Calculated properties

| Compound | Space group | Method | Remark | Electron band mass [m₀] |
|---|---|---|---|---|
| monoclinic ordered Pb$_{2}$SnSe$_{0.5}$S$_{0.5}$Te$_{2}$ | C2 | optPBE-vdW | doubtful | 0.15 |
| rhombohedral NaRhTe$_{2}$ | R$\bar{3}$m | r²SCAN | doubtful | 0.41 |
| cubic Cl$_{6}$CsV | F$\bar{4}$3m | AM05 | - | 3.33 |
| MgCd2SSe2 | Immm | mTASK | - | 0.27 |